Computed values

Within DFT-PBEsol, rhodium on the calcium site in dicalcium aluminate (Ima2) (substitution level 1/8) is found to have an a of 14.13 Å, a cell parameter along the b axis of 5.404 Å, a unit-cell parameter c of 5.258 Å, an average distance from the dopant site to its 7 nearest neighbors of 2.335 Å and a volume change per atom of -0.719 %.
A two-dimensional crystal of cadmium(II) iodide was studied in DFT-PBEsol, where its E_vac − E_CBM equals 3.84 eV.
A neutral oxygen interstitial defect in Nb₈AsP₇ (P1) (32-site supercell) was studied in DFT (r2SCAN), where its maximum host-atom displacement equals 0.132 Å.
Pt₂ZnAu (C2/c) was studied in DFT (r2SCAN), where its polycrystalline shear wave velocity equals 1.343 km/s and its θD from the mean sound velocity equals 182.4 K.
Within DFT-PBEsol, Sc₅ZrRh₆ (C2/m) is found to have a near-Fermi-level density of states (DOS, window half-width ≈ 0.4 eV) of 0.534 states/eV per atom.
a K₂AgVS₄(010) slab (Fddd) (slab thickness = 6.4 Å) was studied in hybrid DFT (HSE06), where its ionization energy equals 5.30 eV.
Within DFT (r2SCAN), a neutral C interstitial in MgCu9In2 (C2/m) (36-atom cell, from the pure elements) is found to have a defect formation energy of 2.31 eV.
Within MACE-MPA-0 (machine-learned potential), V₄FeS₄ (I4/m) is found to have a cell volume per atom of 13.7 Å³ per atom.
A neutral missing strontium atom in Sr₃RuO₆ (R-3) (40-site supercell) was studied in N12, where its near-Fermi-level density of states (DOS, window half-width ≈ 0.4 eV) equals 0.449 states/eV per atom, its DOS spin polarization near EF equals 65.25 %, its M_tot per cell equals 5.999 μB and its largest atomic spin magnetic moment equals 1.043 μB.
N substituting for C (site 3 of 7) in Hf4Nb2TiC7 (Imm2) (1 in 14) was studied in r2SCAN+SOC, where its near-Fermi-level density of states (DOS, window half-width ≈ 0.4 eV) equals 0.236 states/eV per atom.
A neutral calcium antisite on the aluminum site in Ca₅Mg₄Al (P4/mmm) (relative to the pure elements, supercell of 40 atoms) was studied in r2SCAN+D3(BJ), where its defect formation energy equals 0.65 eV.
La₃Sb (Pm-3m) was studied in r2SCAN+SOC, where its near-Fermi-level density of states (DOS, window half-width ≈ 0.2 eV) equals 1.177 states/eV per atom and its mean magnitude of the group velocity on the Fermi surface equals 4.087 10⁵ m/s.